DFT results

Task: estimate the r2SCAN result for ZnCaH4 in Cmcm.
Answer: magnetic moment 0.00 μB per atom

Task: estimate the r2SCAN+rVV10 result for OsMn2Rb3H9 in R-3m.
Answer: magnetic moment 0.00 μB per atom

Task: estimate the r2SCAN result for Ba2TaBN4 in I-4.
Answer: magnetic moment 0.00 μB per atom

Task: estimate the r2SCAN+U result for SnMnLiO4 in Imma.
Answer: magnetic moment 0.00 μB per atom

Q: What does r2SCAN give for CoMgO3 in R-3?
A: The magnetic moment is 0.00 μB per atom.

Task: estimate the r2SCAN+U result for Mo3VO6 in R32.
Answer: magnetic moment 0.00 μB per atom

Task: estimate the r2SCAN result for CoO(OH) (cobalt oxyhydroxide) in Pca2_1.
Answer: magnetic moment 0.00 μB per atom

Q: What does r2SCAN+rVV10 give for BeCuTl2Cl6 in P-1?
A: The magnetic moment is 0.00 μB per atom.

Task: estimate the PBE result for FeSrF4 in I4/mcm.
Answer: magnetic moment 0.00 μB per atom

Q: What does HSE06+D3 give for AuCOCl in Cmcm?
A: The magnetic moment is 0.00 μB per atom.

Q: What does r2SCAN+U give for MoFe2Li2O5 in P2_1?
A: The magnetic moment is 0.00 μB per atom.

Task: estimate the r2SCAN result for Sn3PtBa in I4mm.
Answer: magnetic moment 0.00 μB per atom

Q: What does PBE0 give for HfZnLi2O4 in I-4m2?
A: The magnetic moment is 0.00 μB per atom.

Q: What does LDA give for Sc2BaF8 in Fm-3m?
A: The magnetic moment is 0.00 μB per atom.

Q: What does r2SCAN+U give for TaMnLi3O5 in P-1?
A: The magnetic moment is 0.00 μB per atom.

Q: What does r2SCAN give for rock-salt germanium selenide in Fm-3m?
A: The magnetic moment is 0.00 μB per atom.

Q: What does r2SCAN+rVV10 give for MgAl2S4 (magnesium thioaluminate) in I-4?
A: The magnetic moment is 0.00 μB per atom.

Q: What does r2SCANh give for GaInZnSe4 in I-4?
A: The magnetic moment is 0.00 μB per atom.

Task: estimate the optB86b-vdW result for IBr (iodine monobromide) in Cmcm.
Answer: magnetic moment 0.00 μB per atom

Q: What does PBE give for AgLi4I5 in Cc?
A: The magnetic moment is 0.00 μB per atom.

Q: What does r2SCAN give for Sm3Bi5 in I4/mmm (remark: 4f moments left out)?
A: The magnetic moment is 0.00 μB per atom.

Q: What does PBE give for OsNaO3 in Pnma?
A: The magnetic moment is 0.00 μB per atom.

Q: What does r2SCAN give for Ce2Mn2Cu6Al9 in R-3m?
A: The magnetic moment is 0.00 μB per atom.

Q: What does PBE give for TlBi2Cl7 in Cmcm?
A: The magnetic moment is 0.00 μB per atom.